crystal & method & remark & log10 of the forward rate constant in s⁻¹ (200 °C, per site at unit coverages) & log10 of the forward rate constant in s⁻¹ (300 °C, per site at unit coverages) & log10 of the forward rate constant in s⁻¹ (400 °C, per site at unit coverages) & log10 of the backward rate constant in s⁻¹ (300 °C, per site at unit coverages) \\
\hline
reaction Ru(C2H5)Cp(CO)2* + O* → Ru(C2H5)Cp(CO)* + CO2* on Ru(0001) & harmonic transition-state theory on rev-vdW-DF2 & this method missed its lab check on barriers; the saddle is only one stage's, and another may be higher; DFT didn't follow the whole path & -4.1 & -1.2 & 0.9 & 5.2 \\